Simulation summary

| Formula | Space group | Case | Functional | Remark | Result |
|---|---|---|---|---|---|
| gaseous CHI | - | name: iodomethylene | B2GP-PLYP-D3(BJ)//ωB97X-D3(BJ) | a ground state's spin is unsure | vertical IP 8.92 eV; AIE 8.46 eV |
| MoO2N(ads) on β-Mo2N(001) (Mo/N-term.) | - | - | rev-vdW-DF2 | - | q_ads (Bader) -1.57 e; adsorption-induced work function change at a coverage of one adsorbate per 1.08 nm² 0.30 eV; highest harmonic vibrational frequency of the adsorbate 768 cm^-1 |
| cation-codoped polar orthorhombic ZrO2 containing Y (3.12% of cation sites) and Nb (3.12% of cation sites) | - | cell and ions relaxed to zero stress, single Zr30YNbO64 SQS cell | HSE06 | not checked against measurements | a-axis length 5.274 Å; b-axis lattice parameter 5.061 Å; cell parameter c 5.088 Å |
| V_O near the m-HfO2(001)/a-SiO2 interface | - | 5.9 Å into the monoclinic HfO2 from interface 1, total charge +1, reaction: H in the O vacancy → the vacancy + H on a nearby anion | r2SCAN | one path at one site in one model; a doubtful saddle; no saddle lies above both ends; not checked against measurements | E_a,fwd 2.93 eV; E_TS − E_FS 0.00 eV |
| hexagonal Al3Ir | P63/mmc | native Ir interstitial | r2SCAN | not checked against measurements; a lower path may exist; may depend on the cell's size; may not be converged with the cell's size; the crystal distorts easily, so it may depend on the cell | ΔV_m (c axis) -6.8 Å3; modulus of the saddle-point imaginary phonon frequency for c-axis migration 1.5 THz |
| 4H-silicon carbide | P63mc | F at the C position adjacent to As at the Si position, lowest-energy configuration for each charge state | r2SCAN | not checked against measurements | donor level (1+/0) above E_v 2.15 eV; linear pressure coefficient of ε(+1/0) − E_VBM 1 meV/GPa; linear pressure coefficient of E_CBM − ε(+1/0) 1 meV/GPa |
| low-density a-InGaZnO4 (ρ = 5.24 g/cm³) | - | O atom (bonded to 3 Zn at 1.87 to 1.92 Å), quenched structure 8, no defects | r2SCAN with semicore states | such values missed their lab check; a learned potential made the glass | ¹⁷O quadrupolar coupling constant C_Q 3.07 MHz |
| polar orthorhombic (Pca21) Hf0.5Zr0.5O2 with Lu on 6.25% of the cation sites and compensating vacancies on 1.56% of the O sites | - | cell and ions relaxed to zero stress, single Hf15Zr15Lu2O63 SQS cell | r2SCAN+rVV10 | - | effective number of nearest neighbors of O 3.4; mean O bond length 2.139 Å |
| 5-layer stack of MoS2 in AbA CaC AbA BcB CaC stacking | - | atomic planes listed from the bottom, A/B/C for anions and a/b/c for cations | optB86b-vdW | not checked against measurements | van der Waals gap between the facing atomic planes of layers 1 and 2 from the bottom 3.037 Å; van der Waals gap between the facing atomic planes of layers 2 and 3 from the bottom 3.036 Å; van der Waals gap between the facing atomic planes of layers 3 and 4 from the bottom 3.034 Å; van der Waals gap between the facing atomic planes of layers 4 and 5 from the bottom 3.036 Å |
| thermal (plasma-free) ALD of Mo on Mo(111), MoOCl4 + N2H4 chemistry | - | doses: 10 Pa for 2 s then 100 Pa for 10 s, with 5 s purges | a mean-field microkinetic model on r2SCAN+rVV10//rev-vdW-DF2 (worse than guessing on published processes) | this model missed its lab check; saturation is unsure, as dense layers rebuild the surface; no growth of Mo, with solid MoN favoured; that may be false, as this functional puts deposition too far uphill | net Mo loading per cycle at T = 100 °C 0.00 atoms/nm²; net Mo loading per cycle at T = 200 °C 0.00 atoms/nm² |
| zinc-blende cadmium telluride | - | H interstitial, defect charge -1, point group C2v | PBEsol at r2SCAN's lattice | - | average distance between the defect H and its 2 neighbouring Cd atoms in a supercell of 64 lattice sites sampled at a single k-point 1.948 Å |
| the reaction Rh(C2H4)2(acac)* → Rh(C2H4)2* + acac* on Rh(211) | - | acac: acetylacetonate | optB88-vdW//rev-vdW-DF2 | the same calculation in rev-vdW-DF2 missed its lab check | activation barrier relative to the adsorbed reactant 0.37 eV; transition-state level on the energy profile, with the gas-phase reactant as zero -2.39 eV |
| α-cristobalite SiO2(101) with 4.9 single Si-OH groups per nm² | - | reaction O-SiMe2(NMe2)* + H2O2 → O-SiMe(NMe2)(OMe)* + H2O (oxidant's insertion; following O-H* + SiMe2(NMe2)2 → O-SiMe2(NMe2)* + HNMe2; the grafted Si is bonded to one O of the surface), cell cross-section 1.63 nm² parallel to the surface | r2SCAN+rVV10 | a structure isn't fully relaxed | lower bound on the imaginary frequency of the transition state 261 cm^-1 |
| monoclinic HfO2 | P21/c | F on O's site next to a vacancy of O, charge -2, spin 1/2, on the O site with 4 Hf at a mean 2.20 Å and the O site with 3 Hf at a mean 2.08 Å, about C1 symmetry, nucleus: O with 4 Hf at 2.10 to 2.26 Å, 2.2 Å from the atom with the most spin | HSE06 | - | isotropic ¹⁷O HFCC -3.20 MHz; axial component of the ¹⁷O hyperfine tensor, (A∥ − A_iso)/2 -2.59 MHz; eQV_zz/h at the ¹⁷O nucleus -0.95 MHz; nuclear quadrupole coupling asymmetry η 0.24; Voronoi spin population of the atom 0.046 electrons; integrated p spin density inside the atomic PAW sphere 0.009 electrons |
| bare TiN(100) | - | reaction Si2H6 → SiH3* + SiH3* (dissociative adsorption), 1.16 nm² cell | r2SCAN+rVV10 | not checked against measurements | energy of adsorption before reaction, with negative values for bound states -1.03 eV; product energy referenced to the separated reactants -0.99 eV |
| amorphous multicomponent oxide with In, Ga and Zn cations in a mole ratio of 3:1:2 | - | Zn atom (bonded to 4 O at 1.99 to 2.06 Å), quenched structure 5, no defects | HSE06 on r2SCAN geometries | such values missed their lab check; a learned potential made the glass; the sign means little, as η is near 1 | C_Q(⁶⁷Zn) 17.3 MHz |
| Si(100)-(2×1):H with one H on each dimer atom | - | etch step (*Si)2Si(OH)2 + H2O(g) → (*Si)Si(OH)3 + *SiH (H2O breaking the Si-Si back bond; once the site has reacted with 1 H2O), simulation cell with a 1.18 nm² cross-section parallel to the surface | rev-vdW-DF2//r2SCAN+rVV10 | r2SCAN+rVV10 missed its lab check on barriers | barrier height measured from the adsorbed state 1.33 eV; energy of the TS referenced to the separated reactants 0.87 eV; E_b,rev 1.63 eV |
| β-silicon nitride | - | H interstitial adjacent to Al at the Si position, charge 0, C1 symmetry, local vibrational mode: the highest of 5, mainly a stretch of N-H | r2SCAN | - | KE(defect H)/KE(mode) 0.93; squared amplitude of the normalised mass-weighted eigenvector on one N atom at a distance of 1.06 Å from the defect H 0.06; vibration angle of the defect's H atom with respect to the c-axis 5 ° |
| the reaction Ru(C2H5)Cp(CO)2* → Ru(CH3CH)Cp(CO)2* + H* on Ru(10-15) | - | - | rev-vdW-DF2 | - | C–H distance in the transition state, breaking bond 1.44 Å; transition-state imaginary-mode wavenumber with immobile slab atoms, sign dropped 612 cm^-1; net QTAIM charge on the adsorbate in the transition state -0.93 e; zero-point energy correction to the forward activation energy -0.06 eV |
| cadmoselite (cadmium selenide) | - | Cr interstitial, Δμ_i = 0 for all elements, relative to the elemental phases | HSE06 | a lower state may be missing; a hybrid suits this metal reservoir poorly; not checked against measurements | E_form (E_F at midgap) 0.43 eV; lowest-formation-energy charge state at midgap 2 e; formation energy in the +2 charge state with the Fermi level at the valence band maximum -1.16 eV; formation energy in the +1 charge state with the Fermi level at the valence band maximum -0.29 eV |
| amorphous In-Ga oxide (In:Ga = 3:1) | - | O atom (bonded to 3 In and 1 Ga; 3.64 Å from the defect) at interstitial H (charge -1; as a hydroxyl; nearest metals In at 2.5 Å, In at 2.5 Å, In at 2.8 Å, In at 3.0 Å and In at 3.1 Å) | r2SCAN | such values missed their lab check; a learned potential made the glass; it may ionize in a larger cell; metals trap two of the electrons, and in HSE06 such forms are almost never as stable as charge +1; includes a lasting rearrangement of the glass | ¹⁷O quadrupolar coupling constant C_Q -2.38 MHz; asymmetry parameter of the nuclear quadrupole interaction 0.64 |
| lanthanum-substituted tetragonal ZrO2 (P42/nmc) with a cation doping level of 6.25%, a compensating vacancy concentration of 1.56% of O sites and sequential dopant filling of adjacent cation layers parallel to (010) of the ferroelectric phase | - | Zr30La2O63 periodic cell, no epitaxial constraint, relaxed lattice | LDA | not checked against measurements | calculated bandgap (counting any defect levels) 3.85 eV |
| bulk solid phase of GaF3 | R-3c | etch reaction GaF3(s) + CH4(g) → GaF2(CH3)(g) + HF(g) | rev-vdW-DF2//r2SCAN+rVV10 | only r2SCAN+rVV10 has a lab check's verdict | overall ΔE per removed atom 2.68 eV |
| bare RuAl(110) | - | Cl atom (in Cl3Nb; bonded to Nb; Cl-Nb 2.31 Å) of reacted NbCl5 (split into Cl3Nb (on Al and Ru) and 2 × Cl (on Al and Ru)), coverage 1.00 per nm² | RPBE ΔSCF on r2SCAN+rVV10 geometries | its lab check passed, but had no case like this; other products may be lower | BE(Cl 2p3/2) relative to the Fermi edge with single-line experimental calibration 198.34 eV |